Simulation summary

O vacancy with added F near the amorphous HfO<sub>2</sub>/amorphous In<sub>2</sub>O<sub>3</sub> interface, 6.5 Å into the amorphous In2O3 from interface 1
functional: HSE06 hybrid DFT
remark: one site in one model; a lower structure may be missing; not checked against measurements
E<sub>bind</sub> (> 0 if bound) relative to interstitial F 5.8 Å into amorphous In<sub>2</sub>O<sub>3</sub>, E<sub>F</sub> at VBM (a-In<sub>2</sub>O<sub>3</sub>): -0.70 eV
binding energy (positive if bound) relative to interstitial F 5.8 Å into the amorphous In<sub>2</sub>O<sub>3</sub>, Fermi level at mid-gap of amorphous In<sub>2</sub>O<sub>3</sub>: 1.34 eV
energy to release F to an interstitial site 5.8 Å into amorphous In<sub>2</sub>O<sub>3</sub>, Fermi level at the CBM of amorphous In<sub>2</sub>O<sub>3</sub>: 1.95 eV